substrate-free HfO2 film with a thickness of 8 cation layers, cut parallel to the (101) plane of the polar Pca21 crystal, [001] polar axis, 1 N per 36 Å² cell replacing O on the positive side, each paired with one H⁺ added to the negative side | one-shot HSE06 on r2SCAN+rVV10 orbitals and geometries (remark: not checked against measurements; the bare film is only metastable) | surface charge-pair formation energy E_f with respect to the clean film (per pair, NH3 in, H2O out, favorable if negative): -0.055 eV